Computed values

Within TM, Al-site Ga in CoNiCuAl (space group F-43m) (1/8 substitution) (remark: doubtful: it includes the strain energy of another functional's geometry) is found to have a substitution energy of 0.2 eV.
Within r2SCAN+SOC, Te-site As (next to 6 Sn) in Sn4Ge2S3Te3 (space group Pm) (1/6 substitution) is found to have a substitution energy of 0.4 eV.
In substituting for Al (site 2 of 2) in LaIrAl2 (space group R3m) (1 in 16) was studied in HSE06 hybrid DFT, where its substitution energy equals 0.5 eV.
Within r2SCAN meta-GGA, Zn-site Al in ZnAs2 (space group P4_32_12) (1/16 substitution) is found to have a substitution energy of 0.4 eV.
Within r2SCAN meta-GGA, Ga substituting for Al in Pt3Al (space group I4/mcm) (1 in 8) is found to have a substitution energy of 1.0 eV.
Within r2SCAN-L, Au-site Ga (next to 4 In and 4 Sb) in Au3In3BiSb2 (space group P3m1) (1/12 substitution) (remark: doubtful: it includes the strain energy of another functional's geometry) is found to have a substitution energy of 0.4 eV.
Mo-site Ru (site 2 of 2) in beta′-MoO3 (1/8 substitution) was studied in r2SCAN meta-GGA, where its substitution energy equals 5.7 eV.
Within HSE06 hybrid DFT, Al-site Be in TiSi2-type RuAl2 (1/32 substitution) is found to have a substitution energy of 1.2 eV.
W substituting for Mo in Nb2MoCu (space group P4/mmm) (1 in 8) was studied in MACE-MPA-0 (machine-learned potential), where its substitution energy equals 0.2 eV.
Within PET-OMat-S (machine-learned potential), As-site Si in Al2PAs (space group P-6m2) (1/9 substitution) is found to have a substitution energy of 1.2 eV.
Within HSE06 hybrid DFT, O-site N in Ba2LaIrO6 (space group R-3) (1/18 substitution) (remark: doubtful) is found to have a substitution energy of 3.8 eV.
Within r2SCAN meta-GGA, Ag-site Pb (12-fold site) in YAg8Al4 (space group C2/m) (1/16 substitution) (remark: doubtful: it includes the strain energy of another functional's geometry) is found to have a substitution energy of 1.2 eV.
Ca-site Hf in CaMg2Au2 (space group I4/mmm) (1/5 substitution) was studied in r2SCAN meta-GGA, where its substitution energy equals 1.9 eV.
Cd-site Cu (next to 1 S and 3 Te) in CdZn3S3Te (space group P3m1) (1/6 substitution) was studied in PET-MAD-S 1.6 (machine-learned potential), where its substitution energy equals 0.1 eV.
Ge substituting for Sb (site 4 of 4) in CdIn4Sb4S (space group Cm) (1 in 12) was studied in PET-OMAD-S (machine-learned potential), where its substitution energy equals 0.9 eV.
In-site Ag (site 1 of 2) in PtPd12In3 (space group P4/mmm) (1/6 substitution) was studied in PET-OMat-S (machine-learned potential), where its substitution energy equals 1.7 eV.
Within DFT-LDA, Se-site Sb (next to 2 Nb and 1 Rh) in RhNbSe2Te2 (space group Pm) (1/8 substitution) (remark: doubtful: it includes the strain energy of another functional's geometry) is found to have a substitution energy of 1.1 eV.
Within r2SCAN meta-GGA, Cu-site Li in SrCu2Si2 (space group I4/mmm) (1/10 substitution) is found to have a substitution energy of 0.0 eV.
Within r2SCAN meta-GGA, B-site N in Mg2Rh5AlB2 (space group P4/mbm) (1/8 substitution) is found to have a substitution energy of 2.7 eV.
Mn substituting for Au in Rb4Au2SbBi (space group Amm2) (1 in 8) was studied in r2SCAN meta-GGA, where its substitution energy equals 1.2 eV.
Within DFT (PBEsol), Se-site I (site 3 of 3) in CdZn2Se3 (space group Cc) (1/18 substitution) (remark: doubtful) is found to have a substitution energy of 1.4 eV.
Within rVV10, In-site Si in beta-InSe (1/16 substitution) (remark: doubtful) is found to have a substitution energy of 1.4 eV.
Se substituting for Sc in wolframite-type ScTaO4 (space group P2/c) (1 in 4) was studied in HSE06 hybrid DFT (remark: doubtful: it includes the strain energy of another functional's geometry), where its substitution energy equals 10.9 eV.
Se substituting for As (site 4 of 4) in In2Ga3AlAs6 (space group Pmm2) (1 in 12) was studied in DFT (PBEsol) (remark: doubtful), where its substitution energy equals 0.0 eV.
C-site N (site 2 of 7) in Sn2Si6C7Ge (space group Cm) (1/14 substitution) was studied in r2SCAN meta-GGA, where its substitution energy equals 0.0 eV.
Within HSE06 hybrid DFT, Hg-site Zn in Ag2HgSiS4 (space group Pmn2_1) (1/4 substitution) (remark: doubtful: it includes the strain energy of another functional's geometry) is found to have a substitution energy of -1.3 eV.
Zn-site Hg in wurtzite-stannite Ag2ZnGeS4 (1/4 substitution) was studied in r2SCAN+SOC (remark: doubtful: it includes the strain energy of another functional's geometry), where its substitution energy equals 1.4 eV.
Sn substituting for Cu in Pt7Cu (space group Fm-3m) (1 in 4) was studied in optB88-vdW (remark: doubtful: it includes the strain energy of another functional's geometry), where its substitution energy equals -0.9 eV.
Within DFT (PBEsol), Nb-site vanadium (site 3 of 3) in HfNb3CN2 (space group C2) (1/15 substitution) is found to have a substitution energy of 0.4 eV.
Si-site Sn in Rh2Si (space group Pnma) (1/8 substitution) was studied in r2SCAN+SOC (remark: doubtful: it includes the strain energy of another functional's geometry), where its substitution energy equals 1.7 eV.
Ir-site Co in pyrite-type IrO2 (1/16 substitution) was studied in BLYP (remark: doubtful: it includes the strain energy of another functional's geometry), where its substitution energy equals -0.5 eV.
Within r2SCAN meta-GGA, Ti-site Zr in TiPdSi (space group Pnma) (1/8 substitution) is found to have a substitution energy of -0.4 eV.